[GW (G0W0 from PBE)] GeSiO4 [Pmn21]: calculated bandgap = 5.38 eV